Calculated properties

According to DFT-PBEsol, boundary diffusion of Cl in hcp Ru along the (101̄2)[12̄10] symmetric tilt boundary (remark: the same calculation in r2SCAN missed its lab check) has an energy of Cl in the substitutional position above its ground-state configuration there of 0.00 eV, a ΔE(Cl_Ru–V_Ru) vs. the lowest-energy Cl configuration there of 0.95 eV and a relative energy of the Cl interstitial or interstitialcy, referenced to the most stable Cl state there of 1.07 eV.

At the rev-vdW-DF2 level, the reaction HfCl₄* + SiI₃* → HfCl₃* + SiClI₃* on Si-terminated HfSi(210) (axes b < c < a) (remark: this method missed its lab check; an adsorbate has partly split; close to its periodic image, so may depend on the cell's size; the barrier may be too low, as DFT didn't follow the whole path; a much lower path may exist) shows an energy barrier measured from the isolated adsorbed reactants of 1.73 eV.

According to rev-vdW-DF2, SiH₂Cl₂* scission to SiH₂Cl* + Cl* on Si-terminated TaSi₂ (101̄2) precovered by 9.2 Cl nm⁻² (1.53 nm² surface supercell) (remark: not checked against measurements; the surface itself rearranges; the layer rearranges into a lower form than its reference; it may split as it lands; the layer rearranges into a higher form than its reference, and a lower one may exist; an adsorbed state may be short-lived; the layer has a lower arrangement that the search missed; may include a further rebuilding of the surface; the layer is metastable) has a ΔE_rxn (species adsorbed separately) of 1.10 eV.

At the LAK on r2SCAN geometries level, an O atom (bonded to 2 In and 2 Ga; 3.96 Å from the defect) at an O vacancy holding one H (charge -1; as H on metal; the missing O was bonded to 1 In and 2 Ga; nearest metals Ga at 1.6 Å, In at 1.7 Å, Ga at 2.1 Å, Ga at 3.2 Å and Ga at 3.8 Å) in In-Ga-O in the amorphous phase (In:Ga at. ratio 1:2) (remark: such values missed their lab check; a learned potential made the glass; metals trap two of the electrons, and in HSE06 such forms are almost never as stable as charge +1) shows an electric quadrupole coupling constant C_Q of the O-17 nucleus of -3.76 MHz.

According to DD-PBE0 on HSE06 geometries, Al on Ti's site next to interstitial H in rutile TiO2 (space group P42/mnm) (charge -1, spin 1/2, about C1 symmetry, nucleus: Ti with 6 O at 1.97 to 2.04 Å, with the most spin) has a Voronoi spin population of the atom of 0.596 electrons.

According to PBE0-D3(BJ)/SMD//B3LYP-D4 with no outer waters, the reaction [TaO(OH)₄(H₂O)]⁻(aq) + C₃H₆O₃(aq) ⇌ [Ta(C₃H₄O₃)(OH)₄]⁻(aq) + 2 H₂O (ligand, in any protonation state: L-lactate) (remark: not checked against measurements, and ωB97M-V/SMD's mean absolute error on binding constants is 9.3 log units) has a decimal logarithm of the equilibrium constant K at 25 °C of 12.3.

According to LC-ωPBE-D3(BJ)/SMD//B3LYP-D4, the aqueous cleavage of the Si-N bond of Si(NH2)3-NH2 (a cluster model of silicon nitride) by water (helped by H3PO4) (3 further explicit waters, etchant at 1 mol/L, associative path) (remark: this method missed its lab check) has a free energy of the Si–O bond-forming transition state TS1 relative to the isolated reactants at 25 °C of -3.3 kJ/mol, a G_rel of the 1st intermediate (adduct, T = 25 °C, referenced to separated reactants) of -23.1 kJ/mol, a ΔG(IM2) relative to isolated reactants (adduct, T = 25 °C) of -78.0 kJ/mol and a Gibbs energy ΔG of transition state 3 (hydrogen transfer step) with respect to infinitely separated reactants at 25 °C of -74.0 kJ/mol.

According to RPBE//r2SCAN+rVV10, the etch step (*O)3Si(OH) + HF(g) → (*O)2SiF(OH) + *OH (HF breaking the Si-O back bond, with a neighbouring group of the surface as the proton's relay) on low quartz SiO₂(101̄0) with 7.6 vicinal silanols per square nanometre (1.31 nm² supercell) (remark: r2SCAN+rVV10 missed its lab check on barriers) has an intrinsic activation barrier (referenced to the adsorbed reactants) of 2.80 eV, a barrier height relative to the separated reactants of 2.49 eV and an Ea (reverse) of 2.31 eV.

At the HSE06 on r2SCAN+rVV10 geometries level, γ-InSe (R3m) with Cl on 6.25% of the Se sites (1.1×10²¹ cm⁻³) (bulk layered crystal, periodic array of neutral dopants, site beside 3 In (in its layer's upper half, along z), at the undoped r2SCAN+rVV10 lattice, no spin-orbit coupling) (remark: this method missed its lab check; the sampled k-points may miss some valleys) shows a blue shift of the absorption edge of the undoped host at the same electron concentration in jellium of 0.990 eV, an electron optical mass in the jellium-doped pure host at equal carrier density of 0.381 m₀ and an unscreened plasma frequency of the undoped host with the same number of electrons in a jellium background of 1.96 eV.

According to DFT (r2SCAN), an O atom (bonded to 1 In and 4 Zn; 3.10 Å from the defect) at interstitial H (charge +1; as a hydroxyl; nearest metals Zn at 2.4 Å, Zn at 2.4 Å, Zn at 2.5 Å, In at 2.8 Å and Ga at 2.8 Å) in amorphous phase of In-Ga-Zn-O with 1:3:6 cation stoichiometry (remark: not checked against measurements; a learned potential made the glass; includes a lasting rearrangement of the glass; without the cell's charged background, about 0.2 eV higher per unit of positive charge; with the core hole its sign may differ) has a ΔEB(O 1s, initial state) with respect to the pristine-film O average of 0.41 eV and an initial-state O 1s core-level shift (CLS) from the same atom's binding energy in the pristine structure of 0.01 eV.

According to DFT (r2SCAN), an O atom (bonded to 3 Ga; 3.38 Å from the defect) at an O vacancy holding one H (charge -1; as H on metal; the missing O was bonded to 3 Ga; nearest metals Ga at 1.6 Å, Ga at 1.9 Å, Ga at 2.1 Å, Ga at 3.2 Å and Ga at 3.4 Å) in amorphous Ga₂O₃ (a-Ga₂O₃) (remark: such values missed their lab check; a learned potential made the glass; metals trap two of the electrons) has an electric quadrupole coupling constant C_Q of the O-17 nucleus of 5.71 MHz and a η (EFG) of 0.69.

According to optB88-vdW on rev-vdW-DF2 geometries, an ordered monolayer of the amine C8H19N (R-NH2 → RNH2*, R = octyl) on bare WC(0001), ending in W (5.47 molecules/nm², 2 per cell) (remark: not checked against measurements; noisy by about 0.05 eV) has a work function of the surface without the monolayer of 5.08 eV.

According to HSE06 on r2SCAN geometries, a Ga atom (neighbours O at 1.87, 1.88, 1.90, 1.95 and 2.18 Å; nearest metal Ga at 2.91 Å; 6.79 Å from the defect) at an O vacancy (charge +1; the missing O was bonded to 4 Ga; nearest metals Ga at 1.8 Å, Ga at 2.0 Å, Ga at 2.2 Å, Ga at 2.4 Å and Ga at 3.0 Å) in Ga-Zn-O in the amorphous phase (Ga:Zn at. ratio 5:1) (remark: not checked against measurements; a learned potential made the glass; this method's Ga and In couplings were 30 to 70% too small in two measured radicals; the isotropic part lacks core polarization; this form is never the stable one in HSE06) has an isotropic average Tr(A)/3 of the ⁶⁹Ga hyperfine tensor of 100 MHz, a principal ⁶⁹Ga hyperfine coupling constant of smallest magnitude of 97.0 MHz, an intermediate-magnitude principal component of the gallium-69 hyperfine interaction of 97.0 MHz and a ⁶⁹Ga hyperfine coupling Azz (largest-magnitude principal value) of 106 MHz.

According to PBEsol ΔSCF on r2SCAN+rVV10 geometries, an N atom (in C6H18N3Ti; bonded to 2 C and Ti) of the adsorbed product of the step Ti(NMe2)4 → Ti(NMe2)3* + NMe2* on bare Pd(111) surface (areal coverage of 0.95 per square nanometer) (remark: not checked against measurements; the product may have lower forms) has a N 1s binding energy shift with respect to N bound to 2 C and one Ti in gas-phase TDMAT (work function of the adsorbate-free surface added) of 0.27 eV.

According to r2SCAN-D4//rev-vdW-DF2, the sublimation Li4(C4F9O)4(s) → Li4(C4F9O)4(g) (C4F9O has SMILES [O-]C(C(F)(F)F)(C(F)(F)F)C(F)(F)F) (P21/c phase, molecular solid, 4 formula units in each primitive cell) (remark: the same calculation in rev-vdW-DF2 missed its lab check on differences between like compounds; the molecule's bonding changes as it leaves the crystal) has a vibrationless sublimation energy Δ_subE at 0 K of 103.0 kJ/mol, a heat of sublimation at 298 K (approximated as static energy − 2RT) of 98.0 kJ/mol and a static sublimation energy (D4 dispersion term only) of 72.2 kJ/mol.

According to HSE06 ΔSCF on r2SCAN geometries, substitutional Si on the B site adjacent to substitutional Al on the B site in h-boron nitride (space group P6₃/mmc) (at the measured lattice, charge -1, atom: Al with 4 N at 1.74 to 2.09 Å, part of the defect) (remark: such values missed their lab check, which had only other elements) has an Al 2p XPS chemical shift vs. Al on the B site (q = 0) of -0.58 eV.

At the PBEsol on r2SCAN geometries level, Cu on Ta's site in amorphous Ta50N32O18 (mean over sites) (remark: not checked against measurements; a learned potential made the glass; only 2 sites gave a value; sites were chosen for an easy hop of the host's atom) shows a binding energy to a neighboring Ta vacancy (positive = attractive) of -0.07 eV.

According to TASK, interstitial O near the interface of amorphous Al2O3 on amorphous SiO2 (2.7 Å into the amorphous Al2O3 from interface 1, bonded to 1 Al + 1 Si at charge 0, bonded to 3 Al at charge -2) (remark: one site in one model; includes a wider rearrangement of the stack; the defect moves or rebonds away from this site; not converged with the cell's size; its depth differs with its charge; the same calculation in HSE06 missed its lab check) has a disproportionation energy U_eff for 2 D^q → D^(q+1) + D^(q−1), q = -1 of -1.24 eV.

At the r2SCAN+rVV10 level, the band of the symmetric stretch of H bonded to two B (the higher in wavenumber of 2 such; one mode per cell) at the reacting site after the step Si-H* + B2H6 → Si-B2H5* + H2 on H-terminated Si(100)-(2×1) (one H per dimer atom) (1.2 nm² supercell) (remark: the product may have lower forms) shows a vibrational frequency in the harmonic approximation of 2156 1/cm and a harmonic frequency of the deuterated isotopologue (D replacing H) of 1533 1/cm.

At the level of a mean-field microkinetic model on optB88-vdW//rev-vdW-DF2 (worse than guessing on published processes), plasma-free ALD of Rh onto Rh(111) from (η5-MeC5H4)Rh(η4-1,3-C6H8), O₂ and CH₃OH, dosed in that order (doses: 10 Pa for 2 s then 100 Pa for 10 s then 100 Pa for 10 s, with 5 s purges, chd: 1,3-cyclohexadiene) (remark: this model missed its lab check; the model has no sink for the precursor's carbon, so any that stays limits growth; no sign that the precursor is stable) shows an upper bound of the ALD temperature window, 50–400 °C scan of 400 °C.

At the PBEsol ΔSCF on r2SCAN+rVV10 geometries level, a C atom (in C3NiO3; bonded to O and Ni; one of 2 alike) of the adsorbed product of the step Ni(CO)4 → Ni(CO)3* + CO on hydroxylated monoclinic HfO₂ (1̄11) facet with 2.3 terminal OH and 2.3 μ-OH groups per nm² (areal coverage of 0.76 per square nanometer) (remark: not checked against measurements; the product may have lower forms; less sure, as electrons probably drifted into a level that the hole pulls down) shows a C 1s binding energy shift relative to C bonded to O and Ni in gas-phase Ni(CO)₄ of -1.65 eV.

At the rev-vdW-DF2 level, an ordered monolayer of the amine C10H6F17N (R-NH2 → RNH2*, R = 1H,1H,2H,2H-perfluorodecyl) on bare (001) surface of the monoclinic polymorph of ZrO₂ (2.48 molecules/nm², 2 per cell) (remark: this kind of calculation missed its lab check; includes a rearrangement of the surface) shows a monolayer thickness (top atom of the uncoated surface to top atom of the molecules, excluding H) of 10.3 Å.

At the transition-state theory with Eckart tunneling on CCSD(T)//ωB97X-D3(BJ) level, the gas-phase formation of HfClF₃ and SiCl₃F from HfF₄ and SiCl₄ via ligand exchange (remark: not checked against measurements; part of the path wasn't followed, so the barrier may be higher; its basis overbinds saddles with such heavy atoms, so the barrier is probably too low) shows a log10 k_HPL at 100 °C (k in cm³/molecule/s) of -21.2, a log10 k_HPL at 200 °C (k in cm³/molecule/s) of -19.8, a log10 k_HPL at 300 °C (k in cm³/molecule/s) of -18.9 and a log10 k_HPL at 400 °C (k in cm³/molecule/s) of -18.2.

At the rev-vdW-DF2 level, SiH₂CH₃(ads) → SiHCH₃(ads) + H(ads) on Ti₅Si₃(0001) with mixed Si/Ti termination (remark: not checked against measurements; the program warned about an electronic state) shows a ΔE_rxn (species adsorbed separately) of -0.54 eV.